Computed values

formula; space group; system; theory; remark; result
AgSbSr2; R-3m; -; DFT (PBEsol); without LO-TO splitting; highest-frequency Γ mode without LO–TO splitting 119 cm-1
CsCl-type InRh; -; -3% biaxial strain in the (001) plane, other dimensions held; HSE03; -; "near-Fermi-level density of states (DOS, window half-width ≈ 0.2 eV) 0.326 states/eV per atom; average Fermi velocity 6.489 10⁵ m/s; E_strain 32.35 meV/atom; mean biaxial stress (tension positive) -11.62 GPa"